DFT results

Within DFT-PBEsol, HfTaTi2Si4 [Pmmm] is found to have a D_calc of 7.744 g/cm3, a mean nearest-neighbor separation of 2.609 Å, a cell length a of 3.632 Å, a lattice parameter b of 4.430 Å, a unit-cell parameter c of 7.564 Å and an average distance from the Hf site to its 12 nearest neighbors of 2.815 Å. ordered Sn0.125Si0.875 [R3] (at 1.5 GPa) was studied in GFN1-xTB (tight binding) (remark: without LO-TO splitting), where its highest phonon wavenumber at q = 0 (without LO–TO splitting) equals 475 cm⁻¹. Within PET-OMat-S+D3(BJ) (machine-learned potential), ordered Sc0.5In0.25Al0.25N [R-3m] is found to have a cell volume per atom of 11 A^3/atom. Within DFT (LDA), MoReSe3Te [P3m1] (at 3 GPa) is found to have a calculated electronic band gap of 0.0 eV. ordered Ba1.5Sr1.5PbS [P-4m2] was studied in revPBE, where its formation enthalpy equals -1.1 eV/atom. ordered In0.4Ga0.6Sb [R3m] was studied in MACE-MPA-0 (machine-learned potential), where its VRH shear modulus G equals 21.44 GPa, its Hill-averaged Young's modulus equals 55.55 GPa, its C11 equals 79.14 GPa, its C12 equals 29.63 GPa, its C13 equals 25.55 GPa and its C33 equals 87.52 GPa. Within PET-OMAD-S (machine-learned potential), In2GaNAs2 [P3m1] is found to have a formation enthalpy of 0.1 eV/atom. GaAlSe3 [C2/m] ((001) plane strained biaxially by +2%) was studied in AM05, where its calculated electronic band gap equals 0.0 eV. Within DFT-PBEsol, AuGaSeTe [R3m] (+1% biaxial strain in (0001), no Poisson relaxation) (remark: doubtful) is found to have a first-shell Te bond distance (max.) of 2.915 Å. thortveitite-type YPS ((100) plane strained biaxially by +1.5%) was studied in HSE06@PBE, where its calculated direct gap Eg,dir equals 6.661 eV. Within SevenNet-0 (machine-learned potential), GaFeO3 [R-3] is found to have a cell volume per atom of 10 A^3/atom. Within HSE06@PBE, ordered Sn0.25Ge0.75C [P3m1] is found to have a calculated electronic band gap of 2.4 eV. TlGaTeSe [Ama2] was studied in DFT-PBEsol (remark: doubtful: the gap is so narrow that the bands may be inverted), where its average electron effective mass equals 0.40 mₑ. elemental selenium (Se) [P3_121] ((0001) plane strained biaxially by +3%) was studied in PBEsol+D3(BJ), where its frequency of the lowest Γ-point optical mode (negative values denote imaginary frequencies) equals 136.9 cm⁻¹. Within DFT-PBE, K2ZrMoO6 [P4/mmm] is found to have a frequency of the lowest Γ-point optical mode (negative values denote imaginary frequencies) of -339.7 cm⁻¹. ordered Sn0.25Ge0.75O2 [Cmmm] (uniaxially strained by -3% along [001]) was studied in r²SCAN+D3(BJ), where its average electron effective mass equals 0.26 mₑ. Within DFT (r2SCAN), SnSi5 [P3m1] is found to have a D_calc of 3.214 g/cm3, a mean nearest-neighbor separation of 2.386 Å, a cell length a of 3.975 Å, a unit-cell parameter c of 9.784 Å and an average distance from the Sn site to its 4 nearest neighbors of 2.530 Å. RuNi3Si4 [Pm] was studied in DFT-PBE, where its average distance from the Ru site to its 6 nearest neighbors equals 2.422 Å. Within rSCAN, sodium orthothioborate (Na3BS3) [C2/c] (shear strain of +4.5% between the [001] and [010] directions) is found to have a calculated electronic band gap of 2.9 eV. Sb2Se2Te [R3m] ((0001) plane strained biaxially by +1.5%) was studied in PET-MAD-S 1.6+D3(BJ) (machine-learned potential), where its strain energy equals 2.857 meV per atom and its average of the two in-plane principal stresses (tension taken as positive) equals 1.050 GPa. FeS [P4/nmm] was studied in DFT-PBE (remark: not the ground state), where its magnetic moment per atom equals 0.7 Bohr magnetons per atom. FeGe3SeSTe2 [Pm] was studied in DFT-PBE (remark: not the ground state), where its magnetic moment per atom equals 0.5 Bohr magnetons per atom. Ba2ZrNbO6 [P4/mmm] was studied in SevenNet-l3i5 (machine-learned potential), where its cell volume per atom equals 15 A^3/atom. Within DFT-PBEsol, a 2D slab of NbReS4 is found to have an E_vac − E_VBM of 5.8 eV.